Simulation summary

r2SCAN predicts that the (001) face of La3Ni2Ge4 (C2/m) (Ge-terminated, with La beneath) has a directionally averaged tensile surface stress of 1.1 N/m.

r2SCAN predicts that the (131) surface of Mg5CrS6 (C2/m) (ending in Mg5CrS6 over Mg5CrS6) has a directionally averaged tensile surface stress of 1.8 N/m.

r2SCAN predicts that the (3-2-12) surface of Ba7Al(BO3)6 (R-3) (ending in 2 O (out of 3 O) over O (out of 3 O) and B) has a directionally averaged tensile surface stress of 0.4 N/m.

r²SCAN+rVV10 predicts that the (100) face of U(P2S6)2 (I41/a) (PS-terminated, with S beneath) has a directionally averaged tensile surface stress of 0.2 N/m.

r2SCAN predicts that the (01-12) face of SnMo6Se8 (R-3) (Se-terminated, with a half-occupied layer of Se and Mo beneath) has a directionally averaged tensile surface stress of 0.2 N/m.

r2SCAN predicts that the (20-1) face of Ca2Fe2Si2C (C2/m) (Si-terminated, with Fe beneath) has a directionally averaged tensile surface stress of -0.2 N/m.

r2SCAN predicts that the (001) face of Ta7Mo (C2/m) (terminated by a half-occupied layer of Mo, with Ta beneath) has a directionally averaged tensile surface stress of 2.0 N/m.

r2SCAN predicts that the (001) face of SrCoGa4 (Pmma) (Sr-terminated, with 2 Ga beneath) has a directionally averaged tensile surface stress of 0.7 N/m.

r²SCAN+rVV10 gives the (10-1) face of SbTeSe3 (P21/m) (terminated by 2 Se, with Sb beneath) a directionally averaged tensile surface stress of -0.3 N/m.

r²SCAN+U gives the (010) face of Fe7(PO4)6 (P-1) (terminated by O (out of FeO3), with FeO2 (out of FeO3) and P beneath) a directionally averaged tensile surface stress of 2.1 N/m.

r2SCAN predicts that the (001) surface of YScSb (P4/nmm) (ending in Y over Sb) has a directionally averaged tensile surface stress of 0.4 N/m.

r2SCAN predicts that the (100) face of Mn (P4132) (terminated by 2 Mn, with Mn beneath) has a directionally averaged tensile surface stress of 0.5 N/m.

r²SCAN+rVV10 predicts that the (100) face of tetragonal TlS (I4/mcm) (S-terminated, with 2 Tl beneath) has a directionally averaged tensile surface stress of 0.1 N/m.

r2SCAN gives the (10-10) face of ε-Fe3Ge (FeGe-terminated, with 2 Fe beneath) a directionally averaged tensile surface stress of 2.1 N/m.

r2SCAN gives the (010) face of Mn5Co (Cmmm) (terminated by 2 Mn, with MnCo beneath) a directionally averaged tensile surface stress of 2.2 N/m.

r2SCAN predicts that the (10-11) face of PuS (R-3m) (terminated by a half-occupied layer of S, with Pu beneath) has a directionally averaged tensile surface stress of 0.1 N/m.

r2SCAN predicts that the (01-12) face of Mo6Fe7 (R-3m) (Mo2Fe2-terminated, with Fe, Mo, Fe, Mo, Fe, Mo2Fe2 and MoFe2 beneath) has a directionally averaged tensile surface stress of 1.5 N/m.

r2SCAN predicts that the (001) face of rutile PdO2 (PdO2-terminated, with PdO2 beneath) has a directionally averaged tensile surface stress of 1.1 N/m.

r2SCAN predicts that the (100) surface of HfZrO (P21/c) (ending in Hf over O) has a directionally averaged tensile surface stress of 1.3 N/m.

r2SCAN gives the (010) face of IrGe2 (C2/m) (IrGe2-terminated, with IrGe2 beneath) a directionally averaged tensile surface stress of -0.1 N/m.

r²SCAN+rVV10 predicts that the (11-1) face of AgBS2 (C2/c) (S-terminated, with Ag beneath) has a directionally averaged tensile surface stress of 0.1 N/m.

r2SCAN gives the (101) face of CaPd2Ge2 (I4/mmm) (terminated by a half-occupied layer of Ca, with Pd beneath) a directionally averaged tensile surface stress of 0.5 N/m.

r2SCAN gives the (012) surface of SrAg2BiF8 (P-1) (ending in F over F, F and F) a directionally averaged tensile surface stress of 0.3 N/m.

r2SCAN gives the (001) face of Sc2Te (Pnma) (terminated by a half-occupied layer of Sc, with Te, Sc, Te, Sc, Sc, Sc, ScTe, ScTe, Sc, Sc, Sc, Te, Sc, Te, 2 Sc and Te beneath) a directionally averaged tensile surface stress of 0.5 N/m.

r2SCAN predicts that the (11-1) surface of CsSb2F7 (C2/c) (ending in F over F) has a directionally averaged tensile surface stress of 0.2 N/m.

r2SCAN gives the (110) face of Au2In (I4/mmm) (Au2In-terminated, with Au2In beneath) a directionally averaged tensile surface stress of 2.5 N/m.

r2SCAN gives the (100) face of tetragonal rutile SnO2 (O-terminated, with Sn beneath) a directionally averaged tensile surface stress of 1.9 N/m.

r2SCAN predicts that the (100) face of MgAgAs-type ScAuSn (terminated by a half-occupied layer of Au, with ScSn beneath) has a directionally averaged tensile surface stress of 0.4 N/m.

r2SCAN predicts that the (100) surface of Ca2ZrS4 (Pbam) (ending in S over S and Ca) has a directionally averaged tensile surface stress of 0.1 N/m.

r2SCAN predicts that the (201) face of PdAu4 (C2/m) (PdAu4-terminated, with PdAu4 beneath) has a directionally averaged tensile surface stress of 2.6 N/m.

r²SCAN+rVV10 gives the (001) face of Ag2HgSnTe2Se2 (C2) (terminated by a half-occupied layer of Hg, with Te beneath) a directionally averaged tensile surface stress of 0.3 N/m.

r2SCAN gives the (010) face of Ta3W (Cmcm) (Ta3W-terminated, with Ta3W beneath) a directionally averaged tensile surface stress of 3.7 N/m.